DFT results

InNp2F8 (C2/m)
functional: r²SCAN
magnitude of the spin contribution to the neptunium magnetic moment in the presence of SOC: 2.93 μ_B
total spin moment M_spin with spin–orbit coupling (SOC): 6.74 μB per formula unit

monoclinic AmK3O4 (P2/c, #13)
functional: r²SCAN
magnitude of the spin contribution to the americium magnetic moment in the presence of SOC: 3.72 μ_B
magnitude of the spin contribution to the oxygen magnetic moment in the presence of SOC: 0.12 μ_B
total spin moment M_spin with spin–orbit coupling (SOC): 3.86 μB per formula unit

tetragonal AuNTiV2 (P4/mmm, #123)
functional: r²SCAN
magnitude of the spin contribution to the vanadium magnetic moment in the presence of SOC: 1.26 μ_B

Ra2CoMoO6 (Fm-3m)
functional: r2SCAN+U
magnitude of the spin contribution to the cobalt magnetic moment in the presence of SOC: 2.66 μ_B

BaPuF6 (R-3m)
functional: r2SCAN+U
magnitude of the spin contribution to the plutonium magnetic moment in the presence of SOC: 3.35 μ_B
total spin moment M_spin with spin–orbit coupling (SOC): 3.84 μB per formula unit

tetragonal Hf5Rh4V (P4/mmm, #123)
functional: r²SCAN
magnitude of the spin contribution to the vanadium magnetic moment in the presence of SOC: 1.81 μ_B

monoclinic PaRb3Te6U2 (C2/m, #12)
functional: r2SCAN+rVV10
magnitude of the spin contribution to the protactinium magnetic moment in the presence of SOC: 1.29 μ_B
magnitude of the spin contribution to the uranium magnetic moment in the presence of SOC: 2.65 μ_B

AcScPuO6 (P-31c)
functional: r²SCAN
magnitude of the spin contribution to the plutonium magnetic moment in the presence of SOC: 1.82 μ_B
total spin moment M_spin with spin–orbit coupling (SOC): 1.79 μB per formula unit